Calculated properties

Calculations on Al4As3Bi (Amm2) with r2SCAN (remark: doubtful) yield a me* of 0.15 m_e.
Calculations on InGaSSe (Cm) with MN15 yield a theoretical bandgap energy of 3.47 eV.
Calculations on FeCu2Ga4 (I4/mmm) with PET-OMat-S (machine-learned potential) yield a V/N of 14.4 Å³ per atom.
With PET-OMat-S (machine-learned potential), we obtain for LuCo2Ge2 (Fmmm) a highest phonon frequency at q = 0 for the cell used in the calculation of 314.9 1/cm.
With PET-OMat-S (machine-learned potential), we obtain for LaCo2Al (R-3m) (remark: without LO-TO splitting) a maximum zone-center phonon frequency (no LO-TO splitting) of 356 1/cm.
Calculations on LiMg2AlSe4 (I-4) with PBEsol (remark: without LO-TO splitting) yield a maximum zone-center phonon frequency (no LO-TO splitting) of 380 1/cm.
With optPBE-vdW, we obtain for Sc2OS2 (Cmc21) a V/N of 16.7 Å³ per atom.
With r²SCAN+D3(BJ), we obtain for BeAlSiPN2 (Cc) (remark: doubtful: it includes the strain energy of another functional's geometry) an enthalpy of formation of -0.95 eV per atom.
With PBEsol, we obtain for LaSH (P-6m2) an enthalpy of formation of -1.64 eV per atom.
With HSE06+D3, we obtain for CaAgSCl (R-3m) a V/N of 23.4 Å³ per atom.
With MACE-MPA-0 (machine-learned potential), we obtain for Hf3Co2In3 (P-62m) a V/N of 18.5 Å³ per atom.
With r2SCAN, we obtain for Ta2Ti2GeSi (P4mm) (remark: doubtful) an intraband plasma frequency ωp (E ∥ c) of 2.781 eV.
Calculations on LuHAt2 (P63/mmc) (at 4 GPa) with rVV10 yield a V/N of 25.1 Å³ per atom.
With AM05, we obtain for Cu2HgSnSe2Te2 (Fmm2) a N(E) within ~0.2 eV of EF of 0.106 states/eV per atom.
With mBEEF, we obtain for IrRh4Al5 (P4/m) (remark: doubtful: it includes the strain energy of another functional's geometry) an enthalpy of formation of -1.26 eV per atom.
Calculations on SnGe3C2 (Cm) (at 4 GPa) with HSE06 yield a theoretical bandgap energy of 0.00 eV.
Calculations on TlAlF4 (thallium tetrafluoroaluminate) (P4/mmm) with DD-PBE0 yield a theoretical bandgap energy of 7.18 eV.
With MACE-MPA-0 (machine-learned potential), we obtain for MgCd2ZnTe4 (R3m) a c44 of 11.05 GPa, a ν_VRH of 0.336, an isotropic aggregate VP of 3.284 km/s, a shear sound speed (polycrystalline) of 1.633 km/s and a θD^el of 167.7 K.
Calculations on cubic boron arsenide (F-43m) with r2SCAN yield a cell parameter a of 4.787 angstrom, a crystal density of 5.192 g cm⁻³, an average distance from each atom to its closest neighbor of 2.073 angstrom and an As–neighbour distance averaged over the 4 closest atoms of 2.073 angstrom. In experiments on it, a = 4.776 Å (zincblende, 298 K) and the density is 5.22 g/cm³ (zincblende, 300 K).
Calculations on CsRhSe2 (P-3m1) with PBEsol yield an enthalpy of formation of -0.70 eV per atom.
Calculations on Sc2AsSe (R-3m) with PBEsol yield a room-temperature resistivity of 18.2 micro-ohm cm.
Calculations on CdZnSeTe (R3m) (+0.8% biaxial strain in the (10-10) plane) with r2SCAN yield a V/N of 29.0 Å³ per atom.
Calculations on In5N3As2 (C2) with r²SCAN+SOC yield a V/N of 19.8 Å³ per atom.
With OFR2, we obtain for MnNiGa (I4mm) a magnetic moment of 1.00 Bohr magnetons per atom.